Simulation summary

## WIrO4 (Cmmm), (010) surface, 10.0 Å film
DFT-PBEsol results
specific surface energy: 1.10 J/m2

## (110) Al<sub>5</sub>CuCo<sub>2</sub>Ru<sub>2</sub> surface (P4/mmm, No. 123), t<sub>film</sub> = 8.4 Å
MACE-MPA-0 (machine-learned potential) results
specific surface energy: 1.87 J/m2

## TaNb2WS8 (P-6m2), neutral S vacancy (site 3 of 4), 48-atom cell
rVV10 results
N(E) within ~0.4 eV of E<sub>F</sub>: 0.475 states/eV per atom

## Nb<sub>2</sub>BaNaO<sub>6</sub> (P4/mmm, No. 123)
optB88-vdW results
remark: doubtful: it includes the strain energy of another functional's geometry
ΔH<sub>f</sub>: -3.03 eV atom⁻¹

## Li2ZnGeS4 (Pc), Bi substituting for Ge, 1 in 4
r2SCAN+D3(BJ)-ATM results
calculated max. energy gap near E<sub>F</sub>: 1.698 eV
calculated highest occupied to lowest unoccupied eigenvalue gap: 0.456 eV
measured: undoped Li2ZnGeS4 (β, monoclinic, Pc): band gap 3.49 eV

## CdGaAsS (R3m), (11-20) surface, 16.2 Å film
DFT (r2SCAN) results
calculated direct band gap: 1.519 eV

## (001) NiPdCo surface (C2/m, No. 12), t<sub>film</sub> = 10.1 Å
PBEsol+DMFT results
calculated E<sub>gap</sub>: 0.00 eV

## Au<sub>3</sub>Pd<sub>4</sub>Sc (I4/mmm, No. 139)
DFT (r2SCAN) results
a: 4.125 angstrom
unit cell dimension c: 15.29 angstrom
density: 13.55 g/cc
average nearest-neighbour interatomic distance: 2.795 angstrom
closest atom–atom distance: 2.789 angstrom

## Al<sub>4</sub>Ga<sub>4</sub>N<sub>7</sub>As (Cm, No. 8)
MS-B86bl results
N(E) within ~0.4 eV of E<sub>F</sub>: 0.035 states/eV per atom

## Ni<sub>3</sub>Co<sub>3</sub>Mn (P6<sub>3</sub>/m, No. 176)
hybrid DFT (HSE06) results
remark: doubtful: it includes the strain energy of another functional's geometry
ΔH<sub>f</sub>: -0.08 eV atom⁻¹

## rhenium ditelluride, 2D form
DFT (LDA) results
E<sub>vac</sub> − E<sub>VBM</sub>: 4.85 eV

## Cu<sub>3</sub>Mg<sub>3</sub>Ca (P6<sub>3</sub>/m, No. 176)
DFT-PBEsol results
ΔH<sub>f</sub>: -0.04 eV atom⁻¹